1. RbNbCl6 (space group R-3m), (11-20) surface, 9.6 Å film: HSE12s valence band maximum below the vacuum level 8.48 eV
2. TlFeBr4 (space group Pnna), (001) surface, 5.1 Å film: DFT-r2SCAN (remark: not the ground state) valence band maximum below the vacuum level 7.08 eV
3. monoclinic Al1 Ga5 N3 Sb3 (space group Cm), (010) surface plane, film 5.6 angstroms in thickness: DFT-PBEsol valence band maximum below the vacuum level 4.98 eV
4. Al2TeSe4 (space group I4/m), (101) surface, 9.7 Å film: DFT-PBEsol valence band maximum below the vacuum level 5.66 eV
5. F3 Pb1, (001) slab, around 9 angstroms thick, outermost fluorine swapped out for bromine: DFT (LDA) valence band maximum below the vacuum level 7.66 eV
6. orthorhombic As1 Ga1 In1 N1 (space group Pmc2_1), (110) surface plane, film 13.2 angstroms in thickness: DFT-PBEsol valence band maximum below the vacuum level 5.12 eV
7. monoclinic F2 O4 Pb2 Se1 (space group C2/c), (110) surface plane, film 8.7 angstroms in thickness: HISS valence band maximum below the vacuum level 7.40 eV
8. monoclinic Al1 As5 B2 Ga2 (space group Cm), (010) surface plane, film 3.7 angstroms in thickness: HISS valence band maximum below the vacuum level 6.15 eV
9. monoclinic Ga2 S1 Se1 (space group Cm), 2D sheet, number of layers: 2: rVV10 (remark: doubtful) valence band maximum below the vacuum level 5.67 eV
10. tetragonal Be2 Se1 Te1 (space group I-42d), (110) surface plane, film 5.7 angstroms in thickness: DFT-HSE06 valence band maximum below the vacuum level 6.23 eV
11. monoclinic lead metastannate (PbSnO3) (space group C2/m), (100) surface plane, film 18.8 angstroms in thickness: MVS valence band maximum below the vacuum level 6.66 eV
12. MgLa2O4 (space group Cmce), (110) surface, 10.0 Å film: DFT-HSE06 valence band maximum below the vacuum level 5.53 eV
13. orthorhombic As2 Ga3 P1 (space group Cmc2_1), (110) surface plane, film 11.6 angstroms in thickness: DFT-r2SCAN valence band maximum below the vacuum level 5.34 eV
14. trigonal Cd1 Pb2 Te3 (space group P-3m1), (11-20) surface plane, film 11.1 angstroms in thickness: DFT-r2SCAN valence band maximum below the vacuum level 4.98 eV
15. TlSe-type InGaTe2, (100) surface plane, film 12.4 angstroms in thickness: DFT-PBEsol valence band maximum below the vacuum level 4.75 eV
16. tetragonal As1 F1 Sr1 Zn1 (space group P4/nmm), (100) surface plane, film 8.1 angstroms in thickness: DFT-r2SCAN valence band maximum below the vacuum level 3.71 eV
17. monoclinic Pb3 S2 Se1 (space group P2_1/m), (010) surface plane, film 8.4 angstroms in thickness: TASK valence band maximum below the vacuum level 4.65 eV
18. orthorhombic Be1 S2 Zn1 (space group Pmn2_1), (110) surface plane, film 9.7 angstroms in thickness: rev-vdW-DF2+U valence band maximum below the vacuum level 5.73 eV
19. RbNa2AuO2 (space group Pnnm), (010) surface, 10.1 Å film: r2SCAN+SOC valence band maximum below the vacuum level 2.35 eV
20. orthorhombic Cs2 Pd1 Sb2 (space group Cmcm), (010) surface plane, film 22.6 angstroms in thickness: HISS valence band maximum below the vacuum level 2.66 eV
21. anticotunnite dilithium oxide, (010) surface plane, film 6.2 angstroms in thickness: HSE12s valence band maximum below the vacuum level 4.94 eV
22. monoclinic Cl4 Gd2 S1 (space group C2/c), (001) surface plane, film 3.4 angstroms in thickness: DFT-r2SCAN valence band maximum below the vacuum level 6.10 eV
23. scheelite-type scandium orthovanadate, (001) surface plane, film 13.2 angstroms in thickness: DFT (LDA) valence band maximum below the vacuum level 8.11 eV
24. cubic F6 Pd1 Tl2 (space group Fm-3m), (110) surface plane, film 12.1 angstroms in thickness: DFT-PBEsol valence band maximum below the vacuum level 7.27 eV